First-principles data

Pd2AuBi, (110)-oriented film, about 9 Å thick, with Cu for the outermost Au
functional: HSE12s
calculated band-gap energy: 0.0 eV

ZrNb2WS8 [Pmm2]
functional: r²SCAN+D3(BJ)
mean atomic volume: 20 Å3/atom

Fe3Al [Fm-3m], gallium at the aluminum position (Ga_Al), 1 in 8
functional: DFT-LDA
remark: doubtful: it includes the strain energy of another functional's geometry
ΔE_sub: 0.3 eV

TiTa3O6 [R-3], Cl substituting for O (4-fold site), 1 in 24
functional: HSE06 hybrid DFT
total magnetic moment per cell: 1 μB
maximum site-projected spin moment: 0.582 μB

La5CoAu2 [Pbam]
functional: MACE-MPA-0 (machine-learned potential)
remark: doubtful: it relaxed to a cell whose proportions differ from the given one's by over 8%
mean atomic volume: 29 Å3/atom

ordered In0.5Ga0.5P [P3m1], neutral gallium-on-phosphorus antisite defect (Ga_P) (next to 1 Ga and 3 In), 36-atom cell, from the pure elements
functional: MACE-MPA-0 (machine-learned potential)
energy of formation: 1.5 eV

Co2PtNi2 [C2/m]
functional: HSE06 hybrid DFT
remark: doubtful: it includes the strain energy of another functional's geometry
ΔHf: -0.2 eV/atom

PdAsN [P213]
functional: r2SCAN meta-GGA
mean atomic volume: 13 Å3/atom

chalcopyrite AgGaS2 [I-42d], yttrium at the silver position (Y_Ag), 1 in 16
functional: DFT-LDA
remark: doubtful: the moment doesn't fit the electron count, so bands are partly filled on this k-mesh
total magnetic moment per cell: 0.811 μB
maximum site-projected spin moment: 0.146 μB

Mg2RhSi [P63/mmc]
functional: MACE-MPA-0 (machine-learned potential)
ΔHf: -0.5 eV/atom

ordered Sn0.3Ge0.1Si0.6 [Cm], neutral germanium-on-silicon antisite defect (Ge_Si) (site 1 of 6), 30-atom cell
functional: r2SCAN meta-GGA
mean radial shift ⟨Δr⟩ of the defect's first neighbours (negative if inward): 0.035 Å
maximum host-atom displacement: 0.039 Å

ScPd14Zn [P4/mmm], neutral Pd vacancy (site 5 of 5), 32-atom cell, from the pure elements
functional: optB88-vdW
remark: doubtful: it includes the strain energy of another functional's geometry
energy of formation: 1.1 eV